{"compound": "Hf3Zr2C3N2", "space_group": "P1", "method": "DFT-PBEsol", "average DOS within approximately ±0.4 eV of the Fermi level [states/eV per atom]": 0.222}
{"compound": "Ti4Nb3", "space_group": "P21/m", "system": "neutral Ti vacancy (site 1 of 4), 28-atom cell", "method": "DFT-PBEsol", "average DOS within approximately ±0.4 eV of the Fermi level [states/eV per atom]": 1.460}
{"compound": "LaCoC", "space_group": "P42/mmc", "method": "PBEsol+SOC", "remark": "doubtful: the k-mesh, or the interpolation on it, may be too coarse", "average DOS within approximately ±0.4 eV of the Fermi level [states/eV per atom]": 0.734}
{"compound": "Mg4La3", "space_group": "I4/mmm", "system": "neutral La vacancy (next to 8 La and 4 Mg), 35-atom cell", "method": "DFT-r2SCAN", "average DOS within approximately ±0.4 eV of the Fermi level [states/eV per atom]": 0.935}
{"compound": "Nb2WS5Se", "space_group": "Cm", "system": "neutral Vac_W center, 36-atom cell", "method": "HISS", "average DOS within approximately ±0.4 eV of the Fermi level [states/eV per atom]": 0.360}
{"compound": "MoNi2Si2", "space_group": "P4/mbm", "system": "Sb_Si center, 1 in 12", "method": "r2SCAN+SOC", "average DOS within approximately ±0.4 eV of the Fermi level [states/eV per atom]": 0.275}
{"compound": "YRuAl11", "space_group": "C2/m", "system": "Sc substituting for Y, 1 in 4", "method": "DFT-PBEsol", "average DOS within approximately ±0.4 eV of the Fermi level [states/eV per atom]": 0.432}
{"compound": "W2Cr2CN3", "space_group": "P-6m2", "system": "neutral Vac_C center, 32-atom cell", "method": "TM", "average DOS within approximately ±0.4 eV of the Fermi level [states/eV per atom]": 0.534}
{"compound": "La4Ge2As", "space_group": "I-42d", "system": "Si_As center, 1 in 4", "method": "DFT-PBEsol", "average DOS within approximately ±0.4 eV of the Fermi level [states/eV per atom]": 0.682}
{"compound": "HfRhCuZn", "space_group": "F-43m", "method": "DFT-PBEsol", "average DOS within approximately ±0.4 eV of the Fermi level [states/eV per atom]": 0.619}
{"compound": "Mg3Rh2PdIn3", "space_group": "P-62m", "system": "Ag_Rh center, 1 in 6", "method": "AM05", "average DOS within approximately ±0.4 eV of the Fermi level [states/eV per atom]": 0.439}
{"compound": "ruthenium", "system": "Zn_Ru center, 1 in 36", "method": "DFT-PBEsol", "average DOS within approximately ±0.4 eV of the Fermi level [states/eV per atom]": 0.815}